Calculated properties

| formula | symmetry | case | theory | remark | result |
|---|---|---|---|---|---|
| (10-14) MnCl<sub>2</sub> | - | reaction Mn* + N2H4(g) → Mn(N2H4)* at a top Mn atom (originally bonded to 5 Cl), A = 1.58 nm² per surface cell | ωB97M-V//r²SCAN+rVV10 | not checked against measurements | reaction energy ΔE for taking up the ligand -1.12 eV |
| wurtzite AlN | P6<sub>3</sub>mc | Y<sub>Al</sub>–V<sub>Al</sub> pair, charge -1, spin 1, about Cs symmetry, nucleus: N with 2 Al at 1.78 to 1.79 Å and 1 Y at 2.10 Å, 3.16 Å from the atom with the most spin | r²SCAN on HSE06 geometries | in a test radical the isotropic part was over 25% off the all-electron value | ¹⁴N Fermi contact hyperfine constant 14.3 MHz; axial part b of the ¹⁴N hyperfine interaction (A∥ = a<sub>iso</sub> + 2b) 6.15 MHz |
| gaseous InH(NMe2)2 | - | name: bis(dimethylamido)hydridoindium | CCSD(T)//ωB97X-D3(BJ) | not checked against measurements | vertical IE 7.51 eV; first adiabatic ionization energy 7.21 eV; adiabatic electron affinity E<sub>ea</sub> 0.58 eV; vertical electron detachment energy of the anion 1.54 eV |
| H/Si<sub>0.5</sub>Ge<sub>0.5</sub>(100)-(2×1) at a coverage of one H on each dimer atom | - | etch step (*Si)Ge(OH)3 + H2O(g) → *SiH + Ge(OH)4(g) (H2O breaking the last Ge-Si back bond; once the site has reacted with 2 H2O), reacting Ge initially has nearest neighbors O at 1.78, 1.79 and 1.80 Å and Si at 2.39 Å and loses its bond to the one at 2.39 Å, 1.22 nm² cell | HSE06-D3(BJ)//r²SCAN+rVV10 with a ωB97M-V cluster correction | r2SCAN+rVV10 missed its lab check on barriers; a lower path may exist; may include the relief of strain in an etched pit; one random arrangement of the alloy | backward barrier from the surface-bound products 2.17 eV |